Calculated properties

compound  case  method  remark  result
subsurface interstitial F under the Si-terminated hexagonal MoSi2(10-11) surface  the most weakly bound atom of an adsorbed layer of 9.8 F atoms/nm² (7 per cell), with the others left on the surface, most stable site 2.15 to 4.3 Å deep  rev-vdW-DF2  metastable, as a structure with a displaced host atom lies lower  lowest of the three F normal-mode frequencies in a rigid host 164 cm-1; vibrational wavenumber of F in the frozen host (intermediate mode of three) 306 cm-1; F vibrational frequency (highest of three modes, frozen lattice) 414 cm-1
interstitial F in the subsurface of Si/Ti-terminated Ti₅Si₃(0001)  fluorine overlayer of 10.4 atoms/nm² (5 per cell), most loosely bound atom at its most stable interstitial site within a depth of 2.15 Å, others left adsorbed  rev-vdW-DF2  -  lowest of the three F normal-mode frequencies in a rigid host 261 cm-1; vibrational wavenumber of F in the frozen host (intermediate mode of three) 285 cm-1; F vibrational frequency (highest of three modes, frozen lattice) 286 cm-1
transition-state structure for F diffusing into NiSi(111) (Ni/Si termination)  lattice parameters b < a < c, 1.3 F atoms per nm², connecting the favoured on-surface site and the favoured site in the top 2.15 Å  rev-vdW-DF2  a whole plane shifted sideways, so it may depend on the slab's size; the saddle leads to a state with a displaced host atom  lower frequency of the two F modes orthogonal to the reaction coordinate in a rigid host 144 cm-1; upper transverse-mode frequency of fluorine in the rigid-lattice approximation 251 cm-1